S2Sb2Te (I4/mmm), pressurized to 2 GPa; GGA-PBEsol; atomic volume: 24 Å³/atom
HfLi2O6W (C2); CHGNet 0.3.0 (machine-learned potential) (remark: without LO-TO splitting); highest phonon wavenumber at q = 0 (without LO–TO splitting): 743 1/cm
Mg2ZnO3 (Immm), -2.4% biaxial strain in the (010) plane, other dimensions held; PBE0@PBE; calculated VBM–CBM gap: 5.9 eV
C2HfSi2Sn (Imm2), with the lattice vectors of GeSi2C2Sn; r²SCAN; mean nearest-neighbour (NN) spacing: 2.093 Å; average of the 2 shortest interatomic distances from the Hf site: 2.427 Å